Simulation summary

At the r2SCAN+rVV10 level, tetragonal (P42/nmc) HfO2 with Si on 3.12% of the cation sites and Ti on 3.12% of the cation sites (stress-free, one quasi-random Hf30SiTiO64 cell) (remark: the tetragonal cell is distorted, and is tetragonal only on average) shows an average bond length of O of 2.089 Å.